DFT results

Formula; Symmetry; Case; Theory; Remark; Result; measured
Ga4GeSe4; Pa-3; (100) surface; r2SCAN meta-GGA; -; surface energy 0.47 J/m^2; -
SrPb4Se5; I4/mmm; temperature: 600, bands: hse06, carriers: electrons, doping: 19; strained cells' stresses (r²SCAN+rVV10); -; longitudinal elastic constant supplied to AMSET 92 GPa; -
Nd3ON2; P-3m1; -; r²SCAN, from the optical spectrum; -; conduction-electron plasma energy 4.36 eV; -
Be2GeS4; I-42m; -; r2SCAN meta-GGA; -; bulk modulus K 64 GPa; -
CaGeO3 wollastonite; P-1; -; r²SCANh; -; net magnetic moment μ 0.00 μB/atom; -
W2ReC3; P63/mmc; -; Meep, on r²SCAN; -; "wire-grid PER at 365 nm 36.4 dB; transmission of the wire grid at 365 nm 63 %"; -
MoAs2Te2; P3m1; (10-13) surface; r²SCAN+rVV10; perhaps lowered by a distortion; surface energy 0.80 J/m^2; -
ordered Ge0.25Si0.75; I-42d; -; Slack's formula on r²SCAN's elastic constants; -; lattice thermal conductivity estimated with the Slack equation at 300 K 28.1 W/(m·K); Ge0.25Si0.75 (alloy, amorphous): thermal conductivity 0.76 W/(m K) (298 K, cross-plane, sputtered film)